Simulation summary

compound, case, functional, remark, length of the new As-Ge bond in the product [Å], length of the new H-Si bond in the product [Å]
Si0.5Ge0.5(100)-2×1 surface with one hydrogen atom bonded to each end of every dimer, "reaction AsH3 → AsH2* + H* (opening one of the surface's Si-Ge bonds), 1.22 nm² surface unit cell", r2SCAN+rVV10, one random arrangement of the alloy, 2.45, 1.49